Within r2SCAN, an In atom (neighbours O at 2.04, 2.12, 2.22, 2.28 and 2.48 Å; nearest metal Ga at 2.99 Å; 2.04 Å from the defect) with the most spin in its sphere at an O vacancy (charge +1; the missing O was bonded to 2 In and 2 Zn; nearest metals Zn at 1.8 Å, In at 2.0 Å, Zn at 2.1 Å, In at 2.4 Å and Ga at 3.4 Å) in melt-quenched amorphous InGaZnO4 (quench rate 270 K/ps) (remark: not checked against measurements; a learned potential made the glass; it may ionize in a larger cell; this method's Ga and In couplings were 30 to 70% too small in two measured radicals; the isotropic part lacks core polarization; this form is never the stable one in HSE06) is found to have an isotropic ¹¹⁵In hyperfine coupling of 2265 MHz, a principal ¹¹⁵In hyperfine value (smallest in size) of 2216 MHz, a principal ¹¹⁵In hyperfine value (middle in size) of 2220 MHz and a principal ¹¹⁵In hyperfine value (largest in size) of 2358 MHz.